Relaxed structures from a DFT study of Ru(cyclo[CCHCHCHCH]) adsorbed on Ru/Si-terminated CsCl-type RuSi(110) precovered with 14.4 Si per nm²

They can include metastable forms and reference structures, such as a clean host or a free molecule. Learned potentials proposed many of the starting structures, and made any amorphous part.

A slab (C5H4Ru33Si46), relaxed in rev-vdW-DF2 with the first 32 atoms held:
88
Lattice="10.1525 0 0 -3.3842 9.5719 0 0 0 25" pbc="T T F"
Ru 0.846 1.196 6
Si 3.384 1.196 6
Ru 5.922 1.196 6
Si 8.46 1.196 6
Si 0 3.59 6
Ru 2.538 3.59 6
Si 5.076 3.59 6
Ru 7.614 3.59 6
Ru -0.846 5.982 6
Si 1.692 5.982 6
Ru 4.23 5.982 6
Si 6.768 5.982 6
Si -1.692 8.375 6
Ru 0.846 8.375 6
Si 3.384 8.375 6
Ru 5.922 8.375 6
Si 0 0 8.072
Ru 2.538 0 8.072
Si 5.076 0 8.072
Ru 7.614 0 8.072
Ru -0.846 2.393 8.072
Si 1.692 2.393 8.072
Ru 4.23 2.393 8.072
Si 6.768 2.393 8.072
Si -1.692 4.786 8.072
Ru 0.846 4.786 8.072
Si 3.384 4.786 8.072
Ru 5.922 4.786 8.072
Ru -2.538 7.179 8.072
Si 0 7.179 8.072
Ru 2.538 7.179 8.072
Si 5.076 7.179 8.072
Ru 0.848 1.192 10.135
Si 3.383 1.214 10.12
Ru 5.92 1.183 10.14
Si 5.104 3.58 10.119
Ru 7.623 3.577 10.088
Ru 4.277 5.97 10.148
Si 6.807 5.988 10.141
Si -1.688 8.379 10.146
Ru 0.816 8.39 10.117
Si 8.447 1.182 10.164
Si -0.001 3.568 10.166
Ru 2.519 3.622 10.166
Ru -0.836 5.973 10.153
Si 1.687 5.981 10.162
Si 3.378 8.367 10.177
Ru 5.89 8.396 10.195
Ru 2.434 7.15 12.122
Ru 2.516 0.061 12.203
Si 1.7 2.389 12.187
Ru 4.232 2.409 12.19
Si 6.758 2.372 12.152
Ru 9.226 2.36 12.16
Si -1.655 4.75 12.159
Si 3.527 4.776 12.171
Ru 6.024 4.754 12.178
Si 5.131 7.073 12.2
Ru -2.485 7.231 12.227
Si 0.002 7.177 12.238
Si 1.637 9.53 12.16
Si 6.762 9.561 12.248
Ru 0.778 4.791 12.339
Ru 4.096 9.537 12.363
Si 2.455 5.525 14.125
Si 3.775 0.886 14.228
Si 7.304 5.43 14.339
Si 4.443 7.733 14.296
Si -1.129 8.53 14.347
Si 9.623 0.994 14.404
Si 0.828 2.976 14.382
Si 5.909 3.506 14.384
Si 7.336 1.523 14.461
Si 3.517 3.275 14.467
Si -0.474 4.914 14.483
Si 6.819 7.773 14.53
Si 2.475 9.282 14.493
Si 0.263 6.953 15.371
Ru 2.632 7.265 15.738
C 0.952 7.053 17.131
H 1.696 4.915 17.257
C 1.897 5.974 17.415
H 1.255 9.279 17.377
C 1.661 8.273 17.477
C 3.124 6.524 17.881
C 2.981 7.948 17.917
H 4.005 5.961 18.18
H 3.735 8.659 18.247

A slab (C5H4Ru33Si46), relaxed in rev-vdW-DF2 with the first 32 atoms held:
88
Lattice="10.1525 0 0 -3.3842 9.5719 0 0 0 25" pbc="T T F"
Ru 0.846 1.196 6
Si 3.384 1.196 6
Ru 5.922 1.196 6
Si 8.46 1.196 6
Si 0 3.59 6
Ru 2.538 3.59 6
Si 5.076 3.59 6
Ru 7.614 3.59 6
Ru -0.846 5.982 6
Si 1.692 5.982 6
Ru 4.23 5.982 6
Si 6.768 5.982 6
Si -1.692 8.375 6
Ru 0.846 8.375 6
Si 3.384 8.375 6
Ru 5.922 8.375 6
Si 0 0 8.072
Ru 2.538 0 8.072
Si 5.076 0 8.072
Ru 7.614 0 8.072
Ru -0.846 2.393 8.072
Si 1.692 2.393 8.072
Ru 4.23 2.393 8.072
Si 6.768 2.393 8.072
Si -1.692 4.786 8.072
Ru 0.846 4.786 8.072
Si 3.384 4.786 8.072
Ru 5.922 4.786 8.072
Ru -2.538 7.179 8.072
Si 0 7.179 8.072
Ru 2.538 7.179 8.072
Si 5.076 7.179 8.072
Ru 0.859 1.211 10.135
Ru 7.6 3.576 10.112
Ru 4.205 6 10.11
Si 6.794 6.029 10.109
Si -1.658 8.422 10.14
Ru 0.848 8.368 10.12
Ru 5.937 8.368 10.113
Si 3.415 1.228 10.17
Ru 5.901 1.214 10.197
Si 8.428 1.156 10.151
Si -0.021 3.543 10.173
Ru 2.579 3.579 10.19
Si 5.088 3.592 10.179
Si 1.652 5.936 10.181
Ru -0.854 5.968 10.155
Si 3.349 8.325 10.159
Si -0.003 0.023 12.139
Si -1.647 4.702 12.141
Ru 6.04 4.98 12.095
Si 5.108 0.004 12.216
Ru 2.653 0.099 12.185
Ru 9.192 2.263 12.177
Si 1.727 2.356 12.249
Si 3.45 4.863 12.158
Ru 2.387 7.059 12.215
Si -0.051 7.195 12.179
Si 5.044 7.158 12.222
Ru -2.46 7.351 12.236
Ru 4.187 9.398 12.193
Si 6.765 2.442 12.273
Ru 0.743 4.592 12.258
Ru 4.327 2.561 12.47
Si 7.139 5.722 14.025
Si 0.122 1.441 14.339
Si 3.214 6.452 14.447
Si -2.629 8.632 14.381
Si 6.888 0.464 14.457
Si 1.382 3.461 14.517
Si 3.66 4.091 14.525
Si 0.93 6.99 14.512
Si -0.243 9.104 14.535
Si 8.167 2.452 14.568
Si 4.886 8.163 14.576
Si 4.715 1.343 14.666
Si -0.373 4.997 14.653
Si 5.436 3.32 15.782
Ru 7.694 4.43 15.845
H 5.77 6.112 17.269
C 6.223 3.896 17.393
C 6.491 5.325 17.484
H 7.632 2.163 17.782
C 7.475 3.239 17.756
C 7.855 5.521 17.848
C 8.46 4.228 18.016
H -1.809 6.48 18.003
H -0.662 4.042 18.309

A slab (C5H4Ru33Si46), relaxed in rev-vdW-DF2 with the first 32 atoms held:
88
Lattice="10.1525 0 0 -3.3842 9.5719 0 0 0 25" pbc="T T F"
Ru 0.846 1.196 6
Si 3.384 1.196 6
Ru 5.922 1.196 6
Si 8.46 1.196 6
Si 0 3.59 6
Ru 2.538 3.59 6
Si 5.076 3.59 6
Ru 7.614 3.59 6
Ru -0.846 5.982 6
Si 1.692 5.982 6
Ru 4.23 5.982 6
Si 6.768 5.982 6
Si -1.692 8.375 6
Ru 0.846 8.375 6
Si 3.384 8.375 6
Ru 5.922 8.375 6
Si 0 0 8.072
Ru 2.538 0 8.072
Si 5.076 0 8.072
Ru 7.614 0 8.072
Ru -0.846 2.393 8.072
Si 1.692 2.393 8.072
Ru 4.23 2.393 8.072
Si 6.768 2.393 8.072
Si -1.692 4.786 8.072
Ru 0.846 4.786 8.072
Si 3.384 4.786 8.072
Ru 5.922 4.786 8.072
Ru -2.538 7.179 8.072
Si 0 7.179 8.072
Ru 2.538 7.179 8.072
Si 5.076 7.179 8.072
Ru 0.855 1.167 10.091
Ru 2.56 3.606 10.104
Ru 7.607 3.579 10.137
Ru -0.863 5.971 10.13
Si 1.675 5.951 10.127
Ru 4.237 6.003 10.117
Si 6.77 6.002 10.113
Si -1.671 8.38 10.109
Ru 0.848 8.374 10.108
Ru 5.92 1.197 10.215
Si 8.462 1.195 10.162
Si 3.375 1.259 10.186
Si 0.032 3.532 10.16
Si 5.077 3.6 10.17
Si 3.382 8.354 10.181
Ru 5.888 8.404 10.204
Si 8.44 4.736 12.135
Si -0.003 7.147 12.092
Si 0.15 0.026 12.166
Ru 2.614 0.059 12.17
Ru 9.265 2.306 12.172
Ru 0.781 4.657 12.219
Si 3.323 4.774 12.15
Ru 5.915 4.888 12.151
Ru 2.443 7.079 12.151
Ru -2.499 7.229 12.246
Si 5.059 7.176 12.207
Si 1.714 9.513 12.15
Si 6.76 2.401 12.265
Ru 4.226 2.502 12.354
Ru 4.13 9.546 12.476
Si 1.599 2.322 12.878
Si 9.286 0.802 14.191
Si 7.388 5.617 14.228
Si 3.77 0.684 14.285
Si 5.865 3.761 14.312
Si 0.576 6.125 14.328
Si -0.866 8.133 14.263
Si -0.771 4.112 14.357
Si 2.913 6.098 14.382
Si 3.6 3.814 14.522
Si 4.34 7.972 14.539
Si 6.899 8.024 14.497
Si 6.129 0.163 14.61
Si 2.161 2.156 15.229
Si 7.218 2.125 15.264
Ru -0.784 2.324 15.956
C 1.269 2.166 16.857
H 0.643 0.012 17.116
H 0.975 4.385 17.173
C 0.456 1.064 17.328
C 0.631 3.37 17.36
C 9.533 1.579 18.108
C -0.505 3.009 18.136
H 8.777 0.988 18.62
H -1.165 3.696 18.66

A slab (C5H4Ru33Si46), relaxed in rev-vdW-DF2 with the first 32 atoms held:
88
Lattice="10.1525 0 0 -3.3842 9.5719 0 0 0 25" pbc="T T F"
Ru 0.846 1.196 6
Si 3.384 1.196 6
Ru 5.922 1.196 6
Si 8.46 1.196 6
Si 0 3.59 6
Ru 2.538 3.59 6
Si 5.076 3.59 6
Ru 7.614 3.59 6
Ru -0.846 5.982 6
Si 1.692 5.982 6
Ru 4.23 5.982 6
Si 6.768 5.982 6
Si -1.692 8.375 6
Ru 0.846 8.375 6
Si 3.384 8.375 6
Ru 5.922 8.375 6
Si 0 0 8.072
Ru 2.538 0 8.072
Si 5.076 0 8.072
Ru 7.614 0 8.072
Ru -0.846 2.393 8.072
Si 1.692 2.393 8.072
Ru 4.23 2.393 8.072
Si 6.768 2.393 8.072
Si -1.692 4.786 8.072
Ru 0.846 4.786 8.072
Si 3.384 4.786 8.072
Ru 5.922 4.786 8.072
Ru -2.538 7.179 8.072
Si 0 7.179 8.072
Ru 2.538 7.179 8.072
Si 5.076 7.179 8.072
Ru 0.846 1.187 10.142
Si 3.404 1.24 10.139
Si -0.023 3.544 10.147
Ru 2.537 3.594 10.114
Si 5.099 3.636 10.121
Ru 7.61 3.573 10.123
Si 1.663 5.949 10.147
Ru -0.85 5.972 10.145
Ru 4.232 5.993 10.137
Si -1.682 8.395 10.143
Ru 0.818 8.382 10.143
Ru 5.932 8.379 10.147
Si 8.436 1.148 10.19
Ru 5.912 1.185 10.17
Si 6.811 6.019 10.165
Si 3.376 8.347 10.184
Ru 2.609 0.144 12.234
Ru 9.18 2.272 12.209
Si 1.651 2.37 12.177
Si 6.698 2.414 12.155
Ru 4.25 2.572 12.205
Ru 0.782 4.632 12.2
Si -1.647 4.743 12.159
Si 3.402 4.823 12.161
Ru 6.01 4.862 12.194
Ru 2.418 7.047 12.201
Si 5.115 7.15 12.169
Ru -2.429 7.3 12.231
Si 1.768 9.452 12.154
Si 0.047 0.012 12.319
Si 0.01 7.168 12.251
Ru 4.183 9.412 12.274
Si 4.067 1.06 14.04
Si 7.716 1.953 14.369
Si -0.162 5.292 14.424
Si 7.608 5.692 14.386
Si 3.327 6.131 14.375
Si -0.096 1.383 14.485
Si 1.209 3.39 14.488
Si 3.746 3.677 14.454
Si 6.189 3.836 14.48
Si 4.698 8.064 14.472
Si -0.925 8.874 14.521
Si 1.237 7.231 14.569
Si 7.072 7.978 14.563
Si 6.716 0.114 15.384
Ru 0.991 9.239 15.876
C 6.098 0.094 17.189
H 5.123 2.133 17.285
C 5.056 1.065 17.482
H 2.668 7.424 17.484
C 2.159 8.381 17.588
C 3.914 0.39 18.011
C 0.833 8.565 18.083
H 2.985 0.859 18.327
H 0.177 7.787 18.466

A slab (Ru32Si46), relaxed in rev-vdW-DF2 with the first 32 atoms held:
78
Lattice="10.1525 0 0 -3.3842 9.5719 0 0 0 25" pbc="T T F"
Ru 0.846 1.196 6
Si 3.384 1.196 6
Ru 5.922 1.196 6
Si 8.46 1.196 6
Si 0 3.59 6
Ru 2.538 3.59 6
Si 5.076 3.59 6
Ru 7.614 3.59 6
Ru -0.846 5.982 6
Si 1.692 5.982 6
Ru 4.23 5.982 6
Si 6.768 5.982 6
Si -1.692 8.375 6
Ru 0.846 8.375 6
Si 3.384 8.375 6
Ru 5.922 8.375 6
Si 0 0 8.072
Ru 2.538 0 8.072
Si 5.076 0 8.072
Ru 7.614 0 8.072
Ru -0.846 2.393 8.072
Si 1.692 2.393 8.072
Ru 4.23 2.393 8.072
Si 6.768 2.393 8.072
Si -1.692 4.786 8.072
Ru 0.846 4.786 8.072
Si 3.384 4.786 8.072
Ru 5.922 4.786 8.072
Ru -2.538 7.179 8.072
Si 0 7.179 8.072
Ru 2.538 7.179 8.072
Si 5.076 7.179 8.072
Ru 0.848 1.196 10.149
Si 3.383 1.204 10.128
Ru 5.896 1.208 10.128
Si 5.074 3.597 10.123
Ru 7.61 3.588 10.114
Ru 4.245 5.982 10.15
Si 6.785 5.998 10.138
Si -1.681 8.369 10.15
Ru 0.838 8.368 10.123
Si 3.389 8.356 10.137
Ru 5.933 8.373 10.147
Si 8.463 1.18 10.156
Si -0.004 3.56 10.178
Ru 2.546 3.591 10.169
Ru -0.852 5.979 10.155
Si 1.694 5.967 10.185
Si 6.748 2.426 12.085
Si 1.652 9.55 12.112
Ru 2.536 0.048 12.194
Ru 9.198 2.343 12.202
Si 1.718 2.357 12.202
Si -1.665 4.744 12.183
Ru 0.779 4.741 12.232
Si 3.435 4.797 12.215
Ru 5.946 4.836 12.196
Si 0.056 7.119 12.238
Ru 2.488 7.195 12.184
Ru 4.19 9.529 12.157
Ru 4.259 2.426 12.275
Ru -2.514 7.228 12.258
Si 5.121 7.187 12.255
Si 6.771 9.559 12.251
Si 3.835 0.753 14.262
Si 7.485 1.589 14.267
Si 5.764 3.413 14.288
Si 7.254 5.451 14.265
Si 2.335 5.679 14.267
Si -0.933 8.162 14.274
Si 2.71 9.207 14.304
Si 0.764 2.929 14.369
Si 9.716 0.918 14.494
Si 3.325 3.199 14.517
Si -0.477 4.935 14.453
Si 4.077 7.295 14.464
Si 6.829 7.857 14.563
Si 0.494 6.726 15.655
